First-principles data

Q: What does r2SCAN ΔSCF on r2SCAN+rVV10 geometries give for a surface Hf atom (bonded to 6 O, and to O of the adsorbate; 1.0 Å below the adsorbate-free surface's top heavy atom) beside reacted Si(OEt)4 (split into C6H15O3Si (on Hf and O) and C2H5O (on Hf)) on clean (001) face of HfO2 in the monoclinic phase (areal coverage of 0.95 per square nanometer) (remark: its lab check passed, but had no case like this; the surface is metastable, as it has a lower form; its calibration, in a metal, may not carry over; other products may be lower; less sure for a transition metal in a compound)?
A: The core-level Hf 4f7/2 binding energy (from the vacuum level of the adsorbate-free surface, calibrated to one measured line) is 21.96 eV.